Computed values

## interstitial O near the interface of amorphous Al2O3 on amorphous In3GaZn2O8, 2.6 Å into the amorphous In3GaZn2O8 from interface 2, bonded to 1 O + 1 Zn at charge +1, bonded to 1 Ga + 1 In + 1 Zn at charge -2, Fermi level at the VBM of amorphous In3GaZn2O8, against O2 molecules
HSE results
remark: one site in one model; not checked against measurements
formation energy, charge state 0: 0.86 eV

## Ir(CH2CHCHCH2)Cp adsorbed on Ir(100)
r2SCAN+rVV10//rev-vdW-DF2 results
remark: the same calculation in rev-vdW-DF2 missed its lab check
formation energy (against Ir(CH2CHCHCH2)Cp(g)): -1.89 eV
formation energy E_f with respect to solid iridium and gaseous CH4 and H2: 10.76 eV

## COOH on Ru(0001) with 2.0 preadsorbed CH2CHCHCH2 per nm², lateral cell area: 1.02 nm²
r2SCAN+rVV10//rev-vdW-DF2 results
remark: the same calculation in rev-vdW-DF2 missed its lab check on clean surfaces
formation energy referenced to gas-phase H2O, CH4 and H2: 0.95 eV
change in adsorption energy relative to the clean surface (positive = weaker binding): -0.16 eV

## SiHCl2 on Me-amd-precovered Ni/Si-terminated NiSi(111) (1.9 Me-amd/nm²), 1.54 nm² cell, Me-amd: N,N'-dimethylacetamidinate
RPBE//rev-vdW-DF2 results
remark: the same calculation in rev-vdW-DF2 missed its lab check on clean surfaces; the layer rearranges into a higher form than its reference, and a lower one may exist; the search may have missed a lower arrangement of the layer
formation energy referenced to gas-phase HCl, SiH4 and H2: -2.24 eV

## indium interstitial near the heterointerface of an amorphous HfO2 film on amorphous In3GaZn2O8, 1.0 Å into the amorphous HfO2 from interface 1, bonded to 4 O at charge +3, bonded to 1 In + 3 O at charge +1, Fermi level at the VBM of amorphous In3GaZn2O8, against tetragonal In
HISS results
remark: one site in one model; includes a wider rearrangement of the stack; not converged with the cell's size; a hybrid's energy for a metal is a doubtful reference; not checked against measurements
formation energy, charge state +3: -7.27 eV
formation energy, charge state +2: -4.53 eV

## interstitial C near the interface of nitrided SiO2 on 4H-SiC(11-20), 2.3 Å into the 4H-SiC from interface 2, bonded to 1 C + 1 N + 1 Si at charge +2, bonded to 4 Si at charge -1, Fermi level at the VBM of 4H-SiC, against graphite
HISS results
remark: one site in one model; the defect moves or rebonds away from this site; its depth differs with its charge; not checked against measurements
formation energy, charge state -1: 7.79 eV

## O vacancy in the near-interface region of crystalline monoclinic ZrO2(001) on amorphous SiO2, 1.9 Å into the amorphous SiO2 from interface 2, at a site bonded to 2 Si, Fermi level at the VBM of monoclinic ZrO2, against O2 molecules
r²SCAN results
remark: one site in one model; not checked against measurements
formation energy, charge state +1: 4.88 eV
formation energy, charge state 0: 5.44 eV

## Ta(CH3)3Cl adsorbate on the Al termination of Al3Ta(110) with an existing C2H5 adlayer (2.9 C2H5 nm⁻²), lateral cell area: 1.4 nm²
r2SCAN+rVV10//rev-vdW-DF2 results
remark: the same calculation in rev-vdW-DF2 missed its lab check on clean surfaces
E_f (vs. Ta(s), CH4(g), HCl(g), H2(g)): 0.23 eV
change in adsorption energy relative to the clean surface (positive = weaker binding): 0.20 eV

## Zr(C2H4)Cl3 at Al-terminated ZrAl3(110) (D0₂₃ phase)
optB88-vdW//rev-vdW-DF2 results
remark: the same calculation in rev-vdW-DF2 missed its lab check
E_f (vs. Zr(s), CH4(g), HCl(g), H2(g)): -5.13 eV

## interstitial O near the interface of Al2O3 on 4H-SiC(0001), 0.5 Å into the amorphous Al2O3 from interface 2, the C face, (000-1), of 4H-SiC against Al2O3, bonded to 3 Al at charge 0, bonded to 4 Al at charge -2, Fermi level at the VBM of 4H-SiC, against O2 molecules
r²SCAN results
remark: one site in one model; includes a wider rearrangement of the stack; the defect moves or rebonds away from this site; its depth differs with its charge; not checked against measurements
formation energy, charge state -2: -0.85 eV

## fluorine-on-oxygen substitutional defect in In2O3 (amorphous), O site with In nearest neighbors at 2.12, 2.12, 2.18 and 2.25 Å before doping, E_C − E_F = 0, energies referred to ½F2 and ½O2
r²SCAN results
remark: a learned potential made the glass; not checked against measurements; one site in one model
formation energy of the defect in the +1 charge state: -1.93 eV

## N_O near the a-HfO2/a-InGa3Zn2O8 interface, 5.5 Å into the amorphous HfO2 from interface 1, at a site bonded to 4 Hf, Fermi level at the VBM of amorphous InGa3Zn2O8, against N2 molecules and O2 molecules
HSE results
remark: one site in one model; includes a wider rearrangement of the stack; not checked against measurements
formation energy, charge state +3: -2.43 eV
formation energy, charge state +2: -0.31 eV
formation energy, charge state +1: 2.71 eV

## atomic H adsorbed on Si-terminated tetragonal MoSi2(112) precovered with 6.5 Br per nm², 1.24 nm² cell
r2SCAN+rVV10//rev-vdW-DF2 results
remark: the same calculation in rev-vdW-DF2 missed its lab check on clean surfaces; the surface itself rearranges; the layer has a lower arrangement that the search missed
formation energy w.r.t. H2 gas: -0.24 eV
change in adsorption energy relative to the clean surface (positive = weaker binding): 0.39 eV

## atomic H on NiSi2(111), Si termination, precovered by 5.2 H per nm², lateral cell area: 1.15 nm²
optB88-vdW//rev-vdW-DF2 results
remark: the same calculation in rev-vdW-DF2 missed its lab check on clean surfaces
formation energy w.r.t. H2 gas: -0.24 eV
change in adsorption energy relative to the clean surface (positive = weaker binding): 0.06 eV

## Rh(CH2CHCH2)2 adsorbed on Rh(111) already carrying 3.8 N adatoms per square nanometre, lateral cell area: 1.57 nm²
rev-vdW-DF2 results
remark: this method missed its lab check on clean surfaces
formation energy E_f with respect to solid rhodium and gaseous CH4 and H2: 5.16 eV

## interstitial H near the interface of amorphous Al2O3 on amorphous SiO2, 3.0 Å into the amorphous Al2O3 from interface 1, bonded to 1 O at charge +1, bonded to 2 Al at charge -1, Fermi level at the VBM of amorphous Al2O3, against H2 molecules
r²SCAN results
remark: one site in one model; includes a wider rearrangement of the stack; the H stays a proton, with its electrons on the stack's own atoms; not checked against measurements
formation energy, charge state 0: 1.80 eV